Computed values

Formula & Space group & System & Functional & Result \\
\hline
AlN₃Sc₄ & Pmmn, no. 59 & - & r2SCAN & incompressibility 150 GPa \\
AgCaFS & Pccm, no. 49 & - & the study of doping limits (r²SCAN+rVV10, against HSE06's band edges) & p-type doping limit above the VBM -0.26 eV; n-type Fermi-level limit below EC 1.75 eV \\
Au₁₁Cu₂K₃ & P2₁/m, no. 11 & (001) surface & r2SCAN & E_surf 0.34 J/m² \\
Ba₂CrS₄ & P2₁/m, no. 11 & - & r2SCAN & shear modulus G 17 GPa; E 42 GPa \\